Calculated properties

[DFT (PBE)] PtAu in P4/mmm, No. 123: elastic tensor component C13 = 172.8 GPa, elastic tensor component C33 = 221.3 GPa, elastic tensor component C44 = 43.87 GPa, ν (Hill average) = 0.414, longitudinal wave speed c_L in a polycrystal = 3.515 km s⁻¹, aggregate shear-wave velocity V_S = 1.343 km s⁻¹
[DFT (PBEsol)] TaNbC2 in P4/mmm: elastic tensor component C13 = 105.7 GPa, elastic tensor component C33 = 804.1 GPa, elastic tensor component C44 = 192.4 GPa, Drude plasma energy ħω_p averaged over directions = 7.780 eV, intraband plasma frequency ω_p (E ∥ ab) = 7.739 eV, c-axis Drude plasma frequency = 7.861 eV
[DFT (PBEsol)] TiAlN₂ in P4/mmm, No. 123: elastic tensor component C13 = 155.8 GPa, elastic tensor component C33 = 460.2 GPa, elastic tensor component C44 = 195.8 GPa, ν (Hill average) = 0.213, longitudinal wave speed c_L in a polycrystal = 10.56 km s⁻¹, aggregate shear-wave velocity V_S = 6.378 km s⁻¹
[DFT (PBEsol)] B11 TiAg in P4/nmm: elastic tensor component C13 = 102.7 GPa, elastic tensor component C33 = 165.6 GPa, elastic tensor component C44 = 65.04 GPa, ν (Hill average) = 0.337, longitudinal wave speed c_L in a polycrystal = 4.833 km s⁻¹, aggregate shear-wave velocity V_S = 2.398 km s⁻¹